With DFT-LDA, we obtain for a (11-20) slab of L11 CuNi (slab thickness = 4.9 Å) (remark: doubtful) an average DOS within approximately ±0.2 eV of the Fermi level of 1.358 states/eV per atom.
Calculations on a (11-20) slab of trigonal AlTiN2 (space group P3m1) (slab thickness = 4.7 Å) with DFT (r2SCAN) yield an average DOS within approximately ±0.2 eV of the Fermi level of 0.411 states/eV per atom.
Calculations on a sheet of HfTaSe4 (space group P2/m) (3 layers) with PBE+D3(BJ) yield an average DOS within approximately ±0.2 eV of the Fermi level of 0.375 states/eV per atom.
Calculations on a (11-20) slab of hexagonal CoRh (space group P-6m2) (slab thickness = 7.9 Å) with DFT (PBEsol) (remark: doubtful) yield an average DOS within approximately ±0.2 eV of the Fermi level of 1.545 states/eV per atom.
Calculations on a (11-20) slab of rhombohedral Al4ZnPd (space group R-3m) (slab thickness = 8.3 Å) with DFT (PBEsol) yield an average DOS within approximately ±0.2 eV of the Fermi level of 0.442 states/eV per atom.
Calculations on the (100) surface of TiNiSi2 (space group Pmn21) (7.6 Å film) with DFT (r2SCAN) yield an average DOS within approximately ±0.2 eV of the Fermi level of 0.415 states/eV per atom.
Calculations on the (10-10) surface of Ti4Al2CN (space group P-3m1) (13.1 Å film) with DFT (PBEsol) yield an average DOS within approximately ±0.2 eV of the Fermi level of 0.651 states/eV per atom.
With vdW-DF-cx, we obtain for CsCl-type RuTi an average DOS within approximately ±0.2 eV of the Fermi level of 0.266 states/eV per atom and a Fermi velocity averaged over the Fermi surface of 6.690 10⁵ m/s.
Calculations on a 2D sheet of tetragonal SnCuO2 (space group P4mm) (number of layers: 3) with LDA+U (remark: doubtful) yield an average DOS within approximately ±0.2 eV of the Fermi level of 0.347 states/eV per atom.
With DFT (PBE), we obtain for a (11-20) slab of rhombohedral MoRu (space group R-3m) (slab thickness = 6.9 Å) an average DOS within approximately ±0.2 eV of the Fermi level of 1.199 states/eV per atom.
Calculations on the (010) surface of ZrTi3N4 (space group C2/m) (7.6 Å film) with DFT (PBE) yield an average DOS within approximately ±0.2 eV of the Fermi level of 0.493 states/eV per atom.
With DFT (PBE), we obtain for MoP (space group P-6m2) an average DOS within approximately ±0.2 eV of the Fermi level of 0.413 states/eV per atom and a Fermi velocity averaged over the Fermi surface of 5.928 10⁵ m/s.
With PBE+D3(BJ), we obtain for romarchite (tin(II) oxide) an average DOS within approximately ±0.2 eV of the Fermi level of 0.033 states/eV per atom.
With DFT (PBEsol), we obtain for a (110) slab of half-Heusler SnCuMg (slab thickness = 6.5 Å) (remark: doubtful) an average DOS within approximately ±0.2 eV of the Fermi level of 0.417 states/eV per atom.
Calculations on a sheet of InVSe4 (space group Pmn21) (2 layers) with PBE+D3(BJ) yield an average DOS within approximately ±0.2 eV of the Fermi level of 0.496 states/eV per atom.
Calculations on a 2D sheet of monoclinic Zr2Hf2Se5Te3 (space group Pm) (number of layers: 2) with optB88-vdW (remark: doubtful: the k-mesh, or the interpolation on it, may be too coarse) yield an average DOS within approximately ±0.2 eV of the Fermi level of 0.145 states/eV per atom.
With DFT (PBEsol), we obtain for a (100) slab of tetragonal Ga3SbS4 (space group I4/mmm) (slab thickness = 5.4 Å) (remark: doubtful) an average DOS within approximately ±0.2 eV of the Fermi level of 0.355 states/eV per atom.
Calculations on a (0001) slab of rhombohedral Mo5W2 (space group R-3m) (slab thickness = 12.7 Å) with DFT (PBEsol) yield an average DOS within approximately ±0.2 eV of the Fermi level of 0.785 states/eV per atom.
With DFT (PBEsol), we obtain for a (111) slab of cubic Sn3Y (slab thickness = 8.0 Å) (remark: doubtful) an average DOS within approximately ±0.2 eV of the Fermi level of 0.502 states/eV per atom.
With DFT (PBE), we obtain for the (100) surface of WAlBi (space group I4mm) (8.8 Å film) an average DOS within approximately ±0.2 eV of the Fermi level of 0.562 states/eV per atom.
Calculations on tetragonal InAgTi2 (space group P4mm) with RPBE yield an average DOS within approximately ±0.2 eV of the Fermi level of 0.993 states/eV per atom and a Fermi velocity averaged over the Fermi surface of 2.579 10⁵ m/s.
Calculations on a (111)-oriented film of ZnLi (approximately 14 Å thick) with DFT (PBE) yield an average DOS within approximately ±0.2 eV of the Fermi level of 0.339 states/eV per atom.
Calculations on a (100) slab of tetragonal NiCoTiSi2 (space group I-4m2) (slab thickness = 5.4 Å) with DFT (PBEsol) yield an average DOS within approximately ±0.2 eV of the Fermi level of 1.163 states/eV per atom.
Calculations on the (100) surface of NiCu2 (space group C2/m) (3.8 Å film) with DFT (PBE) (remark: doubtful) yield an average DOS within approximately ±0.2 eV of the Fermi level of 1.118 states/eV per atom.
Calculations on the (111) surface of Pd (space group Fm-3m) (13.4 Å film) with RPBE yield an average DOS within approximately ±0.2 eV of the Fermi level of 2.214 states/eV per atom.
Calculations on a (100) film of TiZr (about 8 Å thick ({11-20} on the underlying hexagonal axes)) with WC yield an average DOS within approximately ±0.2 eV of the Fermi level of 1.313 states/eV per atom.
With DFT (PBEsol), we obtain for a (001) slab of orthorhombic Ta2HfSi6 (space group C222) (slab thickness = 6.6 Å) an average DOS within approximately ±0.2 eV of the Fermi level of 0.902 states/eV per atom.
Calculations on rhombohedral NbSTe (space group R3m) with DFT-LDA yield an average DOS within approximately ±0.2 eV of the Fermi level of 0.962 states/eV per atom and a Fermi velocity averaged over the Fermi surface of 2.226 10⁵ m/s.
Calculations on a (001) slab of tetragonal ordered Hf0.5Zr0.5N (space group I41/amd) (slab thickness = 4.6 Å) with DFT (PBEsol) yield an average DOS within approximately ±0.2 eV of the Fermi level of 0.502 states/eV per atom.
With DFT (PBEsol), we obtain for a (0001) slab of alpha-titanium (space group P63/mmc) (slab thickness = 13.9 Å) an average DOS within approximately ±0.2 eV of the Fermi level of 1.523 states/eV per atom.
Calculations on a (001) slab of aluminium (slab thickness = 4.0 Å) with optB88-vdW yield an average DOS within approximately ±0.2 eV of the Fermi level of 0.561 states/eV per atom.
With DFT (PBEsol), we obtain for a (100) slab of orthorhombic NbRuO4 (space group Cmmm) (slab thickness = 13.0 Å) an average DOS within approximately ±0.2 eV of the Fermi level of 0.710 states/eV per atom.